{"compound": "thermal ALD of Mo on Mo(110) using MoCl5 and H2", "system": "doses: 10 Pa for 2 s then 100 Pa for 10 s, with 5 s purges", "method": "a mean-field microkinetic model on RPBE//rev-vdW-DF2 (worse than guessing on published processes)", "remark": "this model missed its lab check; no growth of Mo; that may be false, as this functional puts deposition too far uphill", "net Mo growth per cycle (300 °C) [atoms/nm²]": 0.015}
{"compound": "thermal ALD MoSi2 (substrate: hexagonal MoSi2(10-11), termination: Si, pulse order: Mo(PF3)6, Si3H8)", "system": "doses: 10 Pa for 2 s then 100 Pa for 10 s, with 5 s purges", "method": "a mean-field microkinetic model on optB88-vdW//rev-vdW-DF2 (worse than guessing on published processes)", "remark": "this model missed its lab check; no growth of MoSi2; that may be false, as this functional puts deposition too far uphill", "net Mo growth per cycle (400 °C) [atoms/nm²]": 0.00, "net Si growth per cycle (400 °C) [atoms/nm²]": 0.00}
{"compound": "thermal MoO2Cl2–NH3 ALD cycle for Mo2N on the Mo/N-terminated (001) face of β-Mo2N", "system": "doses: 10 Pa for 2 s then 100 Pa for 10 s, with 5 s purges", "method": "a mean-field microkinetic model on r²SCAN+rVV10//rev-vdW-DF2 (worse than guessing on published processes)", "remark": "this model missed its lab check; the model lacks some of a nitride's states, so a lack of growth may be false; saturation is unsure, as dense layers rebuild the surface; self-limited growth, off the film's composition", "net Mo growth per cycle (400 °C) [atoms/nm²]": 0.36, "net N growth per cycle (400 °C) [atoms/nm²]": 0.36}